crystal, space group, case, functional, result
nickel metaphosphate (NiP2O6), C2/c, "(1 1 0) surface plane, terminated by a half-occupied layer of Ni over Ni and O", r2SCAN+U, outward relaxation of surface Ni atoms relative to the slab center -0.92 Å
Ag2CuTaTe4, P-42m, "(100) surface, ending in half a plane of Ag over 2 Te", r2SCAN+rVV10, outward relaxation of surface Ag atoms relative to the slab center -0.28 Å
barium zinc pyrophosphate (BaZnP2O7), P-1, "(0 0 1) surface plane, terminated by BaO over 2 O", r2SCAN meta-GGA, outward relaxation of surface O atoms relative to the slab center 0.13 Å; outward relaxation of surface Ba atoms relative to the slab center -0.48 Å
Bi4Ni2Mg, Cmcm, "(0 1 1) surface plane, terminated by MgBi (out of MgBi2) over Bi (out of MgBi2) and Ni", r2SCAN+rVV10, outward relaxation of surface Bi atoms relative to the slab center -0.22 Å; outward relaxation of surface Mg atoms relative to the slab center -0.96 Å
Zn4B6O12Te, I-43m, "(1 1 0) surface plane, terminated by a half-occupied layer of B over 2 O", r2SCAN meta-GGA, outward relaxation of surface B atoms relative to the slab center -0.07 Å
BaMgSi, P4/nmm, "(101) surface, ending in Ba over Mg", r2SCAN meta-GGA, outward relaxation of surface Ba atoms relative to the slab center -0.10 Å
AuLaBaTe3, Cmcm, "(0 1 0) surface plane, terminated by Ba over 2 Te", r2SCAN+rVV10, outward relaxation of surface Ba atoms relative to the slab center -0.63 Å
Pd2EuP2, I4/mmm, "(1 0 3) surface plane, terminated by Pd over P", r2SCAN meta-GGA, outward relaxation of surface Pd atoms relative to the slab center -0.21 Å
Zr2O9As2, C2/m, "(1 0 0) surface plane, terminated by ZrO3 over O", r2SCAN meta-GGA, outward relaxation of surface Zr atoms relative to the slab center -0.23 Å
Ni3Ca2Ba2C5, C2/m, "(0 0 1) surface plane, terminated by Ba over C", r2SCAN meta-GGA, outward relaxation of surface Ba atoms relative to the slab center -0.06 Å
Ca5As4P4, C2/m, "(1 3 1) surface plane, terminated by P over As", r2SCAN meta-GGA, outward relaxation of surface P atoms relative to the slab center -0.66 Å
tungsten dinitride (WN2), Fd-3m, "(1 1 1) surface plane, terminated by a half-occupied layer of N over W", r2SCAN meta-GGA, outward relaxation of surface N atoms relative to the slab center -0.29 Å
NbSiSb, P4/nmm, "(0 0 1) surface plane, terminated by Sb over Nb", r2SCAN meta-GGA, outward relaxation of surface Sb atoms relative to the slab center 0.07 Å
ZrRhBi, F-43m, "(110) surface, ending in ZrRhBi over ZrRhBi", r2SCAN meta-GGA, outward relaxation of surface Zr atoms relative to the slab center -0.18 Å; outward relaxation of surface Rh atoms relative to the slab center -0.19 Å; outward relaxation of surface Bi atoms relative to the slab center 0.26 Å
B2 iron rhodium, Pm-3m, "(1 1 0) surface plane, terminated by FeRh over FeRh", r2SCAN meta-GGA, outward relaxation of surface Fe atoms relative to the slab center 0.07 Å; outward relaxation of surface Rh atoms relative to the slab center -0.12 Å
AgTbAs2, Pnma, "(0 0 1) surface plane, terminated by TbAgAs over As", r2SCAN meta-GGA, outward relaxation of surface Tb atoms relative to the slab center -0.49 Å; outward relaxation of surface As atoms relative to the slab center 0.11 Å; outward relaxation of surface Ag atoms relative to the slab center -0.11 Å
Ga2PtCa, Cmcm, "(0 1 0) surface plane, terminated by Ca over 2 Ga", r2SCAN meta-GGA, outward relaxation of surface Ca atoms relative to the slab center -0.13 Å
Cr3B2, P4/mbm, "(201) surface, ending in B over Cr", r2SCAN meta-GGA, outward relaxation of surface B atoms relative to the slab center 0.00 Å
MoZrSc2O8, Cmmm, "(0 1 0) surface plane, terminated by 2 O over Sc2ZrMoO4", r2SCAN meta-GGA, outward relaxation of surface O atoms relative to the slab center 0.02 Å
LaPdAsO, P4/nmm, "(102) surface, ending in PdO over As", r2SCAN meta-GGA, outward relaxation of surface O atoms relative to the slab center -0.19 Å; outward relaxation of surface Pd atoms relative to the slab center -0.29 Å
Ir3Si4, Pnma, "(0 0 1) surface plane, terminated by Si over Ir (out of IrSi), a half-occupied layer of Ir, Si, Si, Si (out of IrSi), Ir and Si", r2SCAN meta-GGA, outward relaxation of surface Si atoms relative to the slab center -0.31 Å
Os4NdB4, P42/n, "(1 1 0) surface plane, terminated by a half-occupied layer of Nd over B", r2SCAN meta-GGA, outward relaxation of surface Nd atoms relative to the slab center -0.25 Å
Sr3BCNCl2, Pnma, "(1 0 0) surface plane, terminated by Cl over Cl", r2SCAN meta-GGA, outward relaxation of surface Cl atoms relative to the slab center -0.25 Å
RhHo, Pm-3m, "(1 0 0) surface plane, terminated by a half-occupied layer of Rh over Ho", r2SCAN meta-GGA, outward relaxation of surface Rh atoms relative to the slab center -0.48 Å